compound  space group  functional  remark  ΔH_f [eV/atom]
Ta2InC  P63/mmc, hexagonal  HSE06  -  -0.52
Al6Ge5  R-3c, rhombohedral  r2SCAN  -  0.04
Al2CS  P-4m2, tetragonal  PBEsol  -  -0.53
Be3Hg2ZnS6  P3m1, trigonal  HSE06  -  -0.68
RhNi2Al3  P-3m1, trigonal  PBEsol  -  -0.77
AuSi  Immm, orthorhombic  r²SCAN+SOC  -  0.08
InBrI2  Cm, monoclinic  r²SCAN+D3(BJ)  -  -0.94
LiRuAs  P-62m, hexagonal  MACE-MPA-0 (machine-learned potential)  -  -0.39
CdCo3Ge2  P6/mmm, hexagonal  r2SCAN  -  0.03
Zr4O  Pm-3m, cubic  RPA@r²SCAN  -  -1.17
Rh2Fe3  I4/mmm, tetragonal  SOGGA  -  0.03
Ti2Sn  Cmmm, orthorhombic  RPA@r²SCAN  -  -0.35
MgCuN  P42/mmc, tetragonal  LDA  -  -0.46
Sc4In2C  I4/mmm, tetragonal  LDA  doubtful: it includes the strain energy of another functional's geometry  -0.48
Ba2MgSeO6  Fm-3m, cubic  LDA  -  -2.40
Ta2BP  P63/mmc, hexagonal  LDA  -  -0.90
Ba2YZrO6  C2/m, monoclinic  MS-B86bl  doubtful: it includes the strain energy of another functional's geometry  -2.94
Cs4Au2PSb  Amm2, orthorhombic  PET-MAD-S 1.6 (machine-learned potential)  -  -0.61
KCl2  C2/m, monoclinic  PET-OMAD-S (machine-learned potential)  -  -1.38
TiZr2S2Se4  C2/m, monoclinic  r2SCAN  doubtful: it includes the strain energy of another functional's geometry  -1.55
Cs3Au2Cl  Immm, orthorhombic  LDA  -  -0.79
Mn3Pt  P63/mmc, hexagonal  r²SCAN+rVV10  doubtful: a missing or small moment may come from starting with too little spin, or none  0.08
TiTeHI  R3m  rVV10  -  -0.65
BaCaAg4S4  C2/m  r2SCAN  -  -1.04